Calculated properties

Q: What does r2SCAN+rVV10 give for K2Au(11-20) in P6_3/mmc?
A: The work function φ is 2.58 eV.

Task: estimate the r2SCAN+D4 result for RhMoTe4 in Pmn2_1.
Answer: volume 25.9 Å³ per atom

Task: estimate the r²SCAN result for Na3Li3Nb2F12 in Ia-3d (remark: the magnetic order is undecided).
Answer: net magnetization 0.00 μ_B/atom

Task: estimate the r²SCAN result for LiMgInTeO6 in R3.
Answer: computed VBM–CBM gap 2.85 eV